Formula & System & Theory & Remark & Result \\
\hline
amorphous form of HfOF$_2$ & reaction HfI3* + F* + HI(g) → HfI4* + HF(g) at a top Hf atom (originally bonded to 6 F), in-plane supercell area: 1.39 nm2 & ωB97M-V//r²SCAN+rVV10 & not checked against measurements; a state may be metastable; one site of one small amorphous model & reaction energy of the ligand's uptake 0.75 eV \\
reaction Ir(cod)(Cp)* → Ir(cyclo[CCHCHCHCH])(cod)* + H* on Ir(211) precovered with 7.7 O per nm² & 1.82 nm² cell, cod: 1,5-cyclooctadiene & rev-vdW-DF2 & this method missed its lab check on clean surfaces' barriers; the barrier may be too low, as DFT didn't follow the whole path; any barrier to entering the layer is left out & transition-state energy relative to the gas-phase reactant -1.39 eV \\
α-AlF$_3$(01$\bar{1}$2) at its sixfold-coordinated site & reaction AlCl* + F* + SiCl4(g) → AlCl2* + SiFCl3(g) at a top Al atom (originally bonded to 6 F), in-plane supercell area: 1.92 nm2 & ωB97M-V//r²SCAN+rVV10 & not checked against measurements; a state may be metastable & reaction energy of the ligand's uptake 0.33 eV \\
AlH(CH3) adsorbed on Al-terminated γ-TiAl(110) precovered with 17.5 Al per nm² & 1.37 nm² cell & RPBE//rev-vdW-DF2 & the same calculation in rev-vdW-DF2 missed its lab check on clean surfaces & formation energy from bulk Al and gaseous CH$_4$ 0.46 eV; shift in adsorption energy vs. the clean surface (positive if weaker) 0.44 eV \\
SiI$_3$N(CH$_3$)$_2$* → SiI$_2$N(CH$_3$)$_2$* + I* on the Mo/Si-terminated (110) surface of tetragonal MoSi$_2$ & - & harmonic transition-state theory on r²SCAN+rVV10//rev-vdW-DF2 & the same calculation in rev-vdW-DF2 missed its lab check on barriers; only an estimate, as no saddle converged; further bonds break past the saddle & base-10 logarithm of the forward reaction rate constant in s⁻¹ at 200 °C 11.2; base-10 logarithm of the forward reaction rate constant in s⁻¹ at 300 °C 11.4; base-10 logarithm of the forward reaction rate constant in s⁻¹ at 400 °C 11.5; log10 of the reaction probability per incident gas molecule at 300 °C 0.0 \\
molybdenum (100) (clean starting surface, added chlorine coverage 5.1 nm⁻²) & recoil ejection of MoCl from the surface, recoil of 8.187 eV along the outward normal given to the entire MoCl group with the ligands it shares with neighbours, 9 Mo–Mo and 1 Cl–Mo surface bonds, Mo 2.12 Å beneath the top atom, cell area 0.79 nm², 0 K, one trajectory & r²SCAN molecular dynamics & - & net potential-energy increase ΔE$_p$ after 176.04 fs 6.65 eV; net potential-energy increase ΔE$_p$ after 229.62 fs 6.94 eV \\
adsorbate-free Al(111) & C atom (in C4H10AlO; bonded to H, O and 2 C) of the adsorbed product of the step AlMe2(OiPr) → AlMe(OiPr)* + Me*, adsorbate coverage of 0.91 per nm² & RPBE ΔSCF on r²SCAN+rVV10 geometries & not checked against measurements; the product may have lower forms & core-level C 1s binding-energy shift (relative to C bonded to H, O and 2 C in gaseous AlMe2(OiPr), after adding the adsorbate-free surface's work function) -1.02 eV \\
monoclinic zirconia & Ca$_{Zr}$ defect, charge -1, spin 1/2, about C1 symmetry, nucleus: O with 3 Zr at 2.04 to 2.18 Å, 2.75 Å from the atom with the most spin & r²SCAN on HSE06 geometries & this charge is never the stable one & ¹⁷O C$_Q$ -1.42 MHz; ∫(ρ↑ − ρ↓) dV over the atom's Voronoi cell 0.071 electrons \\